First-principles data

Calculations on the (10-10) surface of In2GaAl3N6 (space group P31m) (9.9 Å film) with PBE yield an ionization energy of 5.23 eV.
With r²SCAN+rVV10, we obtain for an atomically thin sheet of WSSe (space group P-3m1) (layer count 3) (remark: doubtful) an ionization energy of 5.25 eV.
Calculations on the (11-20) surface plane of InAlPAs (space group R3m) (film thickness 4.1 Å) with PET-MAD-S 1.6 (machine-learned potential) yield a surface energy of 0.56 J/m².
Calculations on BiAsF₁₀ (space group P4/m) with PBE+D3(BJ) (remark: doubtful) yield a volume of 15.5 Å³ per atom.
Calculations on an atomically thin sheet of BiSbSeTe₂ (space group R3m) (layer count 3) with LDA (remark: doubtful) yield an ionization energy of 4.67 eV.
Calculations on the (111) surface plane of AuCu3-type LaPb₃ (film thickness 11.5 Å) with revPBE yield a work function of 3.14 eV.
With PBEsol, we obtain for the neutral germanium self-interstitial (Geᵢ) in TiPtGe (titanium platinum germanide) (space group I-4m2) (biaxially strained by +0.8% in the (001) plane (ordered-cell indices), supercell of 24 atoms) (remark: doubtful) a theoretical gap between filled and empty levels of 0.130 eV.
Calculations on the (001) surface plane of beta-antimony(III) oxide (film thickness 10.8 Å) with HSE06 yield an electron affinity of 3.08 eV.
Calculations on a neutral oxygen interstitial defect (Oᵢ) in Nb₅CN₄ (space group I4/m) (30-atom cell, μi = μi(pure element)) with MACE-MPA-0 (machine-learned potential) yield a formation energy of 1.02 eV.
Calculations on the (010) surface plane of intermetallic CuAl₃ (space group C2/m) (film thickness 8.4 Å) with PBE (remark: doubtful: the k-mesh, or the interpolation on it, may be too coarse) yield a density of states within about 0.2 eV of the Fermi level of 0.349 states/eV per atom.
With PET-MAD-S 1.6 (machine-learned potential), we obtain for HfGe2Si3N8 (space group Cm) an elastic Debye temperature of 817.3 K.
Calculations on Ga₅AlPN₅ (space group Cm) with PBEsol yield an energy of mixing from Ga5AlN6 and Ga5AlP6 in the Cm structure of 137.0 meV/atom.